DFT results

Formula	Symmetry	Theory	Result	experiment
monoclinic C12H8Ag2FeN8	C2/c, #15	r2SCAN+rVV10	field gradient Vzz (Fe) 3.68 ×10²¹ V/m²; field gradient's asymmetry (Fe) 0.96	-
CaTi11O20	P-1	r2SCAN+U	electron density of states mass 6.5 m_e; effective density of conduction states at 300 K 4.2e+20 per cm³; distance to the next conduction band of its spin 0.01 eV; hole density of states mass 12 m_e; effective density of valence states at 300 K 1e+21 per cm³; distance to the next valence band of its spin 0.08 eV	-
rhombohedral Cs6OBr4	R-3c, #167	r2SCAN+rVV10	energy above hull 12 meV/atom; cohesive energy 3.05 eV/atom; density 4.12 g/cm³	-
cubic TiMnRuRh	F-43m, #216	DFT (r2SCAN)	wavelength (dip in reflectance) 660 nm; reflectance (dip in reflectance) 56 %	-
KCuRhF6	Imma	r2SCAN+U	calculated band gap 1.64 eV	-
hexagonal Fr3Sb	P63/mmc, #194	r2SCAN+rVV10	volume 57.0 Å³ per atom	-
tetragonal Mg5RhAg	P4/mmm, #123	DFT (r2SCAN)	unscreened plasma energy of free electrons 6.18 eV; least unscreened plasma energy over polarisations 5.77 eV; lowest plasmon 10.82 eV; plasmonic quality −ε1/ε2 at 633 nm 1.1; sunlight absorbed by an opaque piece 25 %; daylight through a 10 nm film 35 %	-
monoclinic Tl2MgF8	C2/m, #12	DFT (r2SCAN)	electrons per atom (filled shells, Tl 6s) 0.6; band centre from the valence band top (filled shells, Tl 6s) -4.63 eV; electrons per atom (filled shells, Tl 6p) 0.5; band centre from the valence band top (filled shells, Tl 6p) -2.51 eV; electrons per atom (filled shells, F 2p) 5.6; band centre from the valence band top (filled shells, F 2p) -1.46 eV	-
monoclinic Y6PN2S2	C2/m, #12	DFT (r2SCAN)	electrons per atom (filled shells, S 3p) 4.6; band centre from the Fermi level (filled shells, S 3p) -5.12 eV	-
orthorhombic LaYGaAl	Amm2, #38	DFT (r2SCAN)	quadrupole coupling size (Al) 2.59 MHz; highest NQR line (Al) 0.770 MHz	-
orthorhombic Rb2Te3	Immm, #71	r2SCAN+rVV10 shifted to the HSE06 gap	calculated onset above band gap 0.63 eV; onset of direct absorption at 10 per μm 2.09 eV; direct absorption at 589 nm 12 per μm; efficiency of an ideal solar cell 0.5 μm thick by direct absorption 15.3 %	-
Cs2CaThTe4	P2/m	r2SCAN+rVV10 shifted to the HSE06 gap	refractive index at long wavelengths 2.40; electronic permittivity 5.77; refractive index at 589 nm 2.67; birefringence at long wavelengths 0.107; birefringence at 589 nm 0.184; onset of direct absorption at 1 per μm 2.58 eV	-
monoclinic V2O5 (divanadium pentoxide)	P21/c, #14	r2SCAN+rVV10	shear modulus 33.6 GPa; Young's modulus 75.6 GPa; Poisson ratio 0.12; density 3.54 g/cm³; hydrostatic bulk modulus 33.0 GPa; universal anisotropy index 0.58	V2O5 (Pmmn): density = 3.36 g/cm³ (293 K), bulk modulus = 50 GPa
ScPdCu4	F-43m	DFT (r2SCAN)	wavelength (dip in reflectance) 570 nm; reflectance (dip in reflectance) 52 %	-
MgSn(AsO4)2	C2/m	DFT (r2SCAN)	bulk over shear modulus 1.48; longitudinal sound speed 5.60 km/s; transverse sound speed 3.34 km/s; mean sound speed 3.70 km/s; Debye temperature 477 K; minimum lattice thermal conductivity 1.3 W/(m K)	-
orthorhombic BaZnP14	Pnma, #62	DFT (r2SCAN)	electrons per atom (filled shells, Ba 5p) 6.0; band centre from the valence band top (filled shells, Ba 5p) -12.93 eV; electrons per atom (filled shells, Zn 3d) 10; band centre from the valence band top (filled shells, Zn 3d) -6.80 eV; electrons per atom (filled shells, P 3p) 3.5; band centre from the valence band top (filled shells, P 3p) -3.91 eV	-